We ran r²SCAN+rVV10 with HSE06 band edges on N on S's site in HgCd3S4 [P-43m] (in the growth that favours it most) (remark: further charges may be stable) and found that its formation energy at the VBM for charge state +3 is 3.44 eV, its formation energy at the VBM for charge state +2 is 3.60 eV, its formation energy at the VBM for charge state +1 is 4.11 eV, its formation energy at the VBM for charge state 0 is 4.45 eV and its formation energy at the VBM for charge state -1 is 4.87 eV. When S on P's site in marcasite-type RuP2 [Pnnm] (in the growth that favours it most) is calculated with r²SCAN with HSE06 band edges (remark: further charges may be stable), the formation energy at the VBM for charge state +1 is -0.33 eV. We ran r²SCAN with HSE06 band edges on a strontium substitutional on silver in AuAgO2 [P21/c, No. 14] (chemical potentials set by the host's decomposition products) and found that its formation energy at the VBM for charge state +1 is 0.80 eV and its formation energy at the VBM for charge state 0 is 2.53 eV. When a lanthanum substitutional on strontium in calcium ferrite-type strontium scandate (under the most favorable growth conditions for the defect) is calculated with r²SCAN with HSE06 band edges (remark: further charges may be stable), the formation energy at the VBM for charge state +1 is -4.07 eV.